DFT (PBEsol) run on single Bi adatom on monolayer h-BN, non-reacted adsorption configuration (remark: the same calculation in r2SCAN+rVV10 missed its lab check) finished: binding energy against the free atom (positive if bound) = 0.05 eV
B2GP-PLYP-D3(BJ)//ωB97X-D3(BJ) run on gas-phase electron-impact dissociative ionization PbBr3 + e⁻ → Br⁺ + PbBr2 + 2e⁻ (remark: not checked against measurements) finished: thermochemical threshold energy at 0 K = 12.49 eV
PBEsol ΔSCF on r²SCAN+rVV10 geometries run on amorphous InGaZnO4 surface at a coverage of 6.9 OH per nm², surface O atom (bonded to H and Ga, and to Si of the adsorbate; donating an H bond to O; 0.4 Å above the adsorbate-free surface's top heavy atom) beside intact adsorbed SiH2Cl2, surface coverage 0.86 nm⁻² (remark: its lab check passed, but had no case like this; one small patch, and a learned potential made the glass; the surface is metastable, as it has a lower form; at best metastable, as a reacted form is lower) finished: core-level O 1s binding energy (from the vacuum level of the adsorbate-free surface, calibrated to one measured line) = 537.50 eV, core-level O 1s binding-energy shift (relative to the substrate's own line) = 2.86 eV
r²SCAN + T-matrix and Boltzmann transport run on rutile SnO2 [P42/mnm], Au on Sn's site, charge +1, no free-carrier scattering, 1e20 defects/cm³ (remark: this method missed its lab check on dopants that give free carriers; the defect's scattering is probably a little low) finished: mean phonon-defect scattering rate from the force-constant change alone (1.5 THz) = 0.49 ns⁻¹, mean phonon-defect scattering rate from the force-constant change alone (2 THz) = 1.6 ns⁻¹, mean phonon-defect scattering rate from the force-constant change alone (3 THz) = 15 ns⁻¹, mean phonon-defect scattering rate from the force-constant change alone (4 THz) = 45 ns⁻¹, mean phonon-defect scattering rate from the force-constant change alone (6 THz) = 48 ns⁻¹, mean phonon-defect scattering rate from the force-constant change alone (8 THz) = 63 ns⁻¹
DD-r²SCAN run on monoclinic zirconium dioxide, substitutional As impurity at the Zr site (AsZr), most stable geometry for each charge state (remark: not checked against measurements) finished: lowest principal value of the elastic dipole (positive if it expands the crystal) (charge -1, Fermi level at the valence band top) = 3.6 eV, middle principal value of the elastic dipole (positive if it expands the crystal) (charge -1, Fermi level at the valence band top) = 7.4 eV, highest principal value of the elastic dipole (positive if it expands the crystal) (charge -1, Fermi level at the valence band top) = 12.3 eV
PBE0-D3(BJ)/SMD//B3LYP-D4 with no outer waters run on aqueous half-reaction [Fe(OH)(H2O)5]²⁺ + H⁺ + e⁻ ⇌ [Fe(H2O)6]²⁺ (remark: the same calculation in ωB97M-V/SMD missed its lab check; the method's mean absolute error on like measurements is 0.38 V) finished: standard reduction potential vs SHE = 1.29 V
HSE06-D3(BJ)//r²SCAN+rVV10 run on CoCl2(10-14), reaction Co(CO)* + CO(g) → Co(CO)2* at a top Co atom (originally bonded to 5 Cl), 1.49 nm² cell (remark: not checked against measurements; another spin state is close in energy) finished: reaction energy of the ligand's uptake = 0.71 eV
r²SCAN on r²SCAN+rVV10 geometries run on α-cristobalite SiO2(101) with 4.9 single silanols per nm², C atom (in C6H17HfN2O2; bonded to 3 H and N; one of 2 alike) of the adsorbed product of the step O-Hf(NEtMe)3* + H2O2 → O-Hf(NEtMe)2(OOH)* + HNEtMe (earlier: Hf(NEtMe)4 binds at O-H and loses NEtMe as HNEtMe), coverage 0.61 per nm² (remark: the product may have lower forms) finished: Bader charge of C (ground state) = 0.36 e, Bader charge of C (with the core hole, counting its charge) = -0.73 e, adsorbate's gain of Bader electrons with the core hole (which overstates the charge transfer) = 0.10, range of the initial-state C 1s shifts over the like atoms (highest less lowest) = 0.10 eV
ωB97M-V//r²SCAN+rVV10 run on β-ZrF4(100), ligand transfer F* + SiHCl(CH3)2 → Cl* + SiHF(CH3)2, which hands Cl to a top Zr atom (originally bonded to 6 F), 1.54 nm² cell (remark: r2SCAN+rVV10 missed its lab check on barriers) finished: activation barrier (from the adsorbed state) = 0.90 eV, transition-state energy (relative to the separated reactants) = -0.07 eV, reverse barrier (from the adsorbed products) = 0.91 eV, overall barrier (largest rise from any state to a later one, desorption included) = 0.90 eV
r²SCAN+rVV10//rev-vdW-DF2 run on dissociation of SiHCl* into SiH* and Cl* on the Si-terminated TiSi(210) surface (lattice parameters b < c < a) (remark: the same calculation in rev-vdW-DF2 missed its lab check) finished: activation barrier from the adsorbed reactant = 0.15 eV
hybrid DFT (HSE06) run on diamond cubic silicon [Fd-3m, cubic], Ta interstitial (Ta_i), most stable geometry for each charge state (remark: a charge isn't stable at this strain) finished: transition level above the valence band top at +2% biaxial strain in the (001) plane in the most favourable orientation (0/-1) = 0.859 eV
rev-vdW-DF2 run on surface reaction CNH2* → CNH* + H* on the Si-terminated IrSi(011) surface (axes b < a < c) finished: N-H distance in the transition state (breaking bond) = 1.48 Å, magnitude of the transition state's imaginary frequency (rigid slab) = 943 cm-1, net Bader charge on the adsorbate in the transition state = -0.63 e, zero-point correction to the forward barrier = -0.21 eV
r²SCAN with HSE06 band edges run on sphalerite zinc selenide, substitutional Si impurity at the Se site (SiSe), best-case growth conditions for incorporation, μ_Si = 0 eV and μ_Se = -1.7 eV with the elemental standard states as zero (remark: an unsure finite-size correction; not checked against measurements) finished: formation energy with Fermi level at valence band top (charge +4) = 1.37 eV
hybrid DFT (HSE06) run on wurtzite GaN [P63mc], As on Ga's site, neutral finished: distance from As to N (the 3 nearest N) = 1.93 Å, stretching force constant between As and N (the 3 nearest N) = 9.2 eV/Å², distance from As to N (the 4th nearest N) = 2.73 Å, stretching force constant between As and N (the 4th nearest N) = 0.2 eV/Å²
PBEsol (partly with r²SCAN force constants) + T-matrix and Boltzmann transport run on zinc-blende gallium antimonide, substitutional Al impurity at the Ga site (AlGa), with 1 × 10²⁰ cm⁻³ of charge-neutral defects (remark: the same calculation in r2SCAN missed its lab check; the host's gap nearly or wholly closes in this functional) finished: lattice thermal conductivity at 200 K = 42.4 W/(m K), lattice thermal conductivity at 400 K = 19.0 W/(m K), lattice thermal conductivity at 600 K = 11.4 W/(m K)
scalar-relativistic MP2 run on isolated neutral Ge–Lu diatomic system, head-on approach along the lowest potential curve found, at the stated c.m. energy (remark: not checked against measurements) finished: distance of closest approach (at 1 eV) = 1.959 Å, distance of closest approach (at 3 eV) = 1.834 Å, distance of closest approach (at 10 eV) = 1.622 Å, distance of closest approach (at 30 eV) = 1.386 Å, distance of closest approach (at 100 eV) = 1.120 Å
r²SCAN+rVV10 on rescaled rev-vdW-DF2 geometries run on Ru(0001) slab with a single Pd-for-Ru substitution at 2.1 Å depth (remark: the same calculation in rev-vdW-DF2 missed its lab check on pure metals) finished: substitution energy (Pd taken from solid Pd, Ru returned to solid Ru) = 0.83 eV, segregation energy (from the like site 4.2 Å deep, negative if this site is favored) = 0.35 eV
hybrid DFT (HSE06) run on wurtzite Al0.67Sc0.33N doped with 4.17% Lu on the cation sites, stress-free, Al30Sc16Lu2N48 SQS supercell, one configuration (remark: the same calculation in r2SCAN+rVV10 missed its lab check) finished: electromechanical coupling kt² = 23.4 %
ωB97X-D3(BJ) run on the reactant complex of the gas-phase protolysis RuCl4 + CH3OH → Ru(CH3O)Cl3 + HCl, singlet finished: Ru-Cl distance (bond that the reaction breaks) = 2.18 Å, Ru-Cl Mayer bond order (bond that the reaction breaks) = 1.04, H-O distance (bond that the reaction breaks) = 0.97 Å, H-O Mayer bond order (bond that the reaction breaks) = 0.94, Ru-O distance (bond that the reaction forms) = 2.22 Å, Ru-O Mayer bond order (bond that the reaction forms) = 0.29
r²SCAN+rVV10 run on Pca21-phase ZrO2 with yttrium on 6.25% of its cation sites, 1.56% of its O sites vacant to compensate and a further 1.56% vacant without compensation, no applied stress, one quasirandom Zr30Y2O62 supercell, lowest-energy route found for polarity inversion of 32 f.u., path unconstrained (remark: not checked against measurements; a path that begins at a vacancy wasn't tried) finished: switching barrier = 34.0 meV per formula unit
DFT (r2SCAN) run on aluminum nitride [P63mc, hexagonal], ordered alloy with S substituting for 1 of 8 N atoms, wurtzite-type, uncharged Al8N7S cell in space group P3m1, [0001] tensile loading with all other stresses relaxed to zero (remark: run without spin, though a magnetic state lies lower at the highest stress) finished: transverse strain (along [2-1-10], at 12.5% tensile strain) = -1.4 %, transverse strain (along [2-1-10], at 13.1% tensile strain) = -1.4 %, transverse strain (along [2-1-10], at 15% tensile strain) = -1.1 %
HSE06-D3(BJ)//r²SCAN+rVV10 run on monolayer MoS2, with one top S in 16 missing, etch step CHF3(g) → CHF2 (on 1 S) + F (on 2 Mo) (CHF3 breaking its C-F bond), periodic surface cell, 1.40 nm² in area (remark: not checked against measurements) finished: adsorption energy before reaction (negative if bound) = -0.23 eV, reaction energy (from the separated reactants to the product) = 1.07 eV
transition-state theory on optB88-vdW//r²SCAN+rVV10 run on bare W(110) surface, reaction Hf(MeCp)2Me(OMe) → C14H19HfO* + H* (by C-H scission; Hf(MeCp)2Me(OMe) = methoxo(methyl)bis(methylcyclopentadienyl)hafnium) at a full inhibitor layer of ethanol (bound by EtOH → C2H5O* + ½ H2; 6.7 per nm²), less one molecule per cell,, at a gas pressure of 10 Pa, in a 1.48 nm² simulation cell (remark: not checked against measurements; a product has no bond to the surface, and might desorb; assumes that the H is carried off; the reference layer relaxed to a lower form; with estimated vibrations) finished: log10 of the net rate per site in s⁻¹, ignoring competing reactions (150 °C) = -19.2, log10 of the net rate per site in s⁻¹, ignoring competing reactions (250 °C) = -16.4, log10 of the net rate per site in s⁻¹, ignoring competing reactions (350 °C) = -14.4
ωB97X-D3(BJ) run on gaseous Mn(CO)4⁺, quintet, cation of: tetracarbonylmanganese (remark: a ground state's spin is unsure) finished: zero-point energy = 0.791 eV